Computed values

| Crystal | System | Functional | Average distance between the defect C atom and 3 neighboring O atoms [Å] |
|---|---|---|---|
| sapphire (alumina) | aluminum-site carbon complexed with aluminum-site yttrium, q = +1, point group C1 | PBEsol at r2SCAN's lattice | 1.299 |